First-principles data

Formula; System; Method; Normal translational energy of SiH at t = 117.46 fs [eV]; Normal translational energy of SiH at t = 156.97 fs [eV]; Normal translational energy of SiH at t = 212.06 fs [eV]
Si(111) with one chemisorbed hydrogen atom on every atop site; recoil ejection of SiH from the surface, whole-group kick to SiH, θ = 50° from the outward normal, φ random over open azimuths, E_recoil = 10.3 eV, 3 Si-Si bonds to the surface, Si 1.50 Å below the top atom, A = 1.15 nm², T = 0 K, one run; r2SCAN molecular dynamics; 0.43; 0.17; 0.08